Within LAK ΔSCF on r2SCAN geometries, a Zn atom (neighbours O at 1.93, 1.95, 2.18 and 2.19 Å; H at 1.90 Å; nearest metal In at 2.76 Å; 1.9 Å from the defect) at an O vacancy holding two H (charge +2; as one H on metal and a hydroxyl; the missing O was bonded to 3 In and 1 Zn; nearest metals Zn at 1.9 Å, In at 2.1 Å, In at 2.2 Å, In at 2.4 Å and In at 3.6 Å) in amorphous In-Ga-Zn-O (In:Ga:Zn = 4:1:1) (remark: not checked against measurements; a learned potential made the glass; without the cell's charged background, about 0.2 eV higher per unit of positive charge) is found to have a Zn 2p core-level binding energy shift relative to the Zn average in the defect-free film of 0.64 eV.
A random atom in amorphous In-Ga-Zn oxide (In:Ga:Zn = 2:2:1) (defect-free) was studied in LAK ΔSCF on r2SCAN geometries (remark: not checked against measurements; a learned potential made the glass), where its average Zn 2p chemical shift from the mean zinc binding energy in the defect-free film (16 sites) equals 0.02 eV, its minimum ΔE_B(Zn 2p) over 16 sites, referenced to the mean for Zn in the defect-free film equals -0.44 eV, its Zn 2p binding energy minus its mean over Zn atoms in the defect-free film, highest of 16 sites equals 0.43 eV, its Zn 2p binding energy shift scatter (1σ, 16 sites) equals 0.23 eV, its Zn 2p ⟨ΔE_b⟩ over the 10 sites with bonds to 4 O (zero at the mean Zn binding energy of the film without defects) equals 0.01 eV and its Zn 2p ⟨ΔE_b⟩ over the 6 sites with bonds to 5 O (zero at the mean Zn binding energy of the film without defects) equals 0.03 eV.
Within LAK ΔSCF on r2SCAN geometries, a Zn atom (neighbours O at 1.91, 1.93 and 2.03 Å; H at 1.60 Å; nearest metal Zn at 2.61 Å; 1.6 Å from the defect) at interstitial H (charge -1; as H on metal; nearest metals Zn at 1.6 Å, Zn at 1.6 Å, Zn at 2.6 Å, Zn at 2.8 Å and Zn at 3.5 Å) in amorphous Ga-Zn oxide (Ga:Zn = 1:2) (remark: not checked against measurements; a learned potential made the glass; usually not the lowest form at this charge; includes a lasting rearrangement of the glass; without the cell's charged background, about 0.2 eV higher per unit of positive charge) is found to have a Zn 2p core-level binding energy shift relative to the Zn average in the defect-free film of -0.10 eV.
A Zn atom (neighbours O at 1.82, 1.84 and 1.96 Å; nearest metal Zn at 2.68 Å; 2.73 Å from the defect) at an O vacancy (charge +2; the missing O was bonded to 1 In and 3 Zn; nearest metals In at 2.1 Å, Zn at 2.3 Å, Zn at 2.7 Å, Zn at 3.1 Å and Zn at 3.2 Å) in amorphous indium-zinc oxide (1:3 In:Zn) was studied in HSE06 ΔSCF on r2SCAN geometries (remark: not checked against measurements; a learned potential made the glass; without the cell's charged background, about 0.2 eV higher per unit of positive charge), where its Zn 2p core-level binding energy shift relative to the Zn average in the defect-free film equals 0.65 eV.
A Zn atom (neighbours O at 1.93, 2.01, 2.09, 2.15 and 2.21 Å; nearest metal In at 3.07 Å) in amorphous In-Ga-Zn-O (In:Ga:Zn = 3:2:1) (pristine, quenched model 1) was studied in HSE06 ΔSCF on r2SCAN geometries (remark: not checked against measurements; a learned potential made the glass), where its Zn 2p core-level binding energy shift relative to the Zn average in the defect-free film equals -0.11 eV.
Within PBEsol ΔSCF on r2SCAN geometries, a zinc interstitial defect in diamond cubic Si (#227) (charge 0, atom: Zn with 10 Si at 2.45 to 2.77 Å, part of the defect) (remark: such values missed their lab check, which had only other elements; one k-point can split like atoms by about 0.3 eV) is found to have a Zn 2p core-level shift with respect to Zn_Si in the -2 charge state of 1.58 eV.
A Zn atom (neighbours O at 1.86, 1.87 and 1.92 Å; nearest metal Zn at 2.96 Å; 2.77 Å from the defect) at interstitial H (charge +1; as a hydroxyl; nearest metals Zn at 2.4 Å, Ga at 2.5 Å, Zn at 2.6 Å, Zn at 2.8 Å and Zn at 2.9 Å) in amorphous In-Ga-Zn oxide (In:Ga:Zn = 1:3:6) was studied in LAK ΔSCF on r2SCAN geometries (remark: not checked against measurements; a learned potential made the glass; without the cell's charged background, about 0.2 eV higher per unit of positive charge), where its Zn 2p core-level binding energy shift relative to the Zn average in the defect-free film equals 0.46 eV.
A Zn atom (with a share of the trapped electrons; neighbours O at 1.96, 2.01 and 2.07 Å; nearest metal In at 2.59 Å; 3.77 Å from the defect) at an O vacancy holding one H (charge -1; as H on metal; the missing O was bonded to 2 In and 2 Zn; nearest metals Zn at 1.9 Å, In at 1.9 Å, Zn at 2.3 Å, In at 2.6 Å and Zn at 3.7 Å) in amorphous In-Ga-Zn-O (In:Ga:Zn = 2:1:3) was studied in r2SCAN ΔSCF (remark: not checked against measurements; a learned potential made the glass; it may ionize in a larger cell; metals trap two of the electrons, and in HSE06 such forms are almost never as stable as charge +1; without the cell's charged background, about 0.2 eV higher per unit of positive charge), where its Zn 2p core-level binding energy shift relative to the Zn average in the defect-free film equals 0.17 eV.
Within LAK ΔSCF on r2SCAN geometries, a Zn atom (neighbours O at 1.98, 2.04 and 2.09 Å; H at 1.68 Å; nearest metal Zn at 2.98 Å; 1.6 Å from the defect) at an O vacancy holding one H (charge +1; as H on metal; the missing O was bonded to 2 Ga and 2 Zn; nearest metals Zn at 1.6 Å, Zn at 1.9 Å, Ga at 3.1 Å, Zn at 3.1 Å and Ga at 3.2 Å) in amorphous gallium-zinc oxide (1:1 Ga:Zn) (remark: not checked against measurements; a learned potential made the glass; includes a lasting rearrangement of the glass; without the cell's charged background, about 0.2 eV higher per unit of positive charge) is found to have a Zn 2p core-level binding energy shift relative to the Zn average in the defect-free film of 0.28 eV.
A Zn atom (neighbours O at 1.90 and 1.96 Å; H at 1.55 Å; nearest metal Zn at 2.98 Å; 1.55 Å from the defect) at an O vacancy holding two H (charge 0; as two H on metals; the missing O was bonded to 3 In and 1 Ga; nearest metals Ga at 1.9 Å, In at 2.3 Å, In at 2.4 Å, In at 2.8 Å and In at 3.6 Å) in a-InGaZnO4 at a low density of 5.53 g/cm³ was studied in HSE06 ΔSCF on r2SCAN geometries (remark: not checked against measurements; a learned potential made the glass; includes a lasting rearrangement of the glass), where its Zn 2p core-level binding energy shift relative to the Zn average in the defect-free film equals 0.46 eV.
A Zn atom (neighbours O at 1.89, 1.93 and 1.99 Å; H at 1.66 Å; nearest metal Zn at 2.95 Å; 1.66 Å from the defect) at interstitial H (charge -1; as H on metal; nearest metals Zn at 1.7 Å, In at 1.9 Å, Zn at 2.5 Å, Zn at 3.2 Å and In at 3.3 Å) in amorphous indium-zinc oxide (1:1 In:Zn) was studied in LAK ΔSCF on r2SCAN geometries (remark: not checked against measurements; a learned potential made the glass; usually not the lowest form at this charge; without the cell's charged background, about 0.2 eV higher per unit of positive charge), where its Zn 2p core-level binding energy shift relative to the Zn average in the defect-free film equals -0.31 eV.
A Zn atom (with a share of the trapped electrons; neighbours O at 1.94, 1.96 and 2.16 Å; nearest metal Zn at 2.53 Å; 2.77 Å from the defect) at interstitial H (charge -1; as a hydroxyl; nearest metals Ga at 2.5 Å, Zn at 2.8 Å, In at 2.9 Å, Ga at 3.0 Å and Zn at 3.3 Å) in amorphous In-Ga-Zn-O (In:Ga:Zn = 1:1:2) was studied in HSE06 ΔSCF on r2SCAN geometries (remark: not checked against measurements; a learned potential made the glass; metals trap two of the electrons, and in HSE06 such forms are almost never as stable as charge +1; includes a lasting rearrangement of the glass; without the cell's charged background, about 0.2 eV higher per unit of positive charge), where its Zn 2p core-level binding energy shift relative to the Zn average in the defect-free film equals 0.19 eV.
Within r2SCAN ΔSCF on HSE06 geometries, a Zn atom (bonded to 3 O at 1.90 to 1.95 Å; 3.5 Å into the amorphous InGaZnO4 from the interface) in a stack of amorphous SiO2 on amorphous InGaZnO4 (remark: atoms' shifts narrowly missed their lab check; one small model of the interface) is found to have a Zn 2p CLS vs. mean BE inside a-InGaZnO4 of 0.22 eV.
Within LAK ΔSCF on r2SCAN geometries, a Zn atom (with a share of the trapped electrons; neighbours O at 1.92, 1.96 and 1.98 Å; nearest metal Ga at 2.41 Å; 2.19 Å from the defect) at interstitial H (charge -1; as a hydroxyl; nearest metals Zn at 2.2 Å, Zn at 2.4 Å, Zn at 2.4 Å, Ga at 2.6 Å and In at 2.9 Å) in amorphous In-Ga-Zn-O (In:Ga:Zn = 1:1:4) (remark: not checked against measurements; a learned potential made the glass; it may ionize in a larger cell; metals trap two of the electrons, and in HSE06 such forms are almost never as stable as charge +1; without the cell's charged background, about 0.2 eV higher per unit of positive charge) is found to have a Zn 2p core-level binding energy shift relative to the Zn average in the defect-free film of -0.72 eV.
Within r2SCAN ΔSCF, a metal with a share of the trapped electrons at interstitial H (charge -1; with two electrons trapped on metals) in amorphous In-Ga-Zn-O (In:Ga:Zn = 2:1:2) (remark: not checked against measurements; a learned potential made the glass; without the cell's charged background, about 0.2 eV higher per unit of positive charge; some sites may ionize in a larger cell; most sites include a lasting rearrangement of the glass; most sites are probably less stable than at charge +1) is found to have a mean shift in Zn 2p core-electron binding energy (ΔCEBE) across 9 sites where the atom is zinc, measured from that element's average in the defect-free film of -0.07 eV, a ΔE_B(Zn 2p) relative to the Zn average in the defect-free film (minimum of 9 Zn sites) of -0.74 eV and a highest Zn 2p core-level shift among 9 Zn sites, relative to the mean Zn 2p binding energy of the defect-free film of 0.27 eV.
Within HSE06 ΔSCF on r2SCAN geometries, a random atom in amorphous In-Ga-Zn-O (In:Ga:Zn = 1:3:2) (no defects) (remark: not checked against measurements; a learned potential made the glass) is found to have a Zn 2p ⟨ΔE_b⟩ over the 6 sites with bonds to 5 O (zero at the mean Zn binding energy of the film without defects) of 0.00 eV.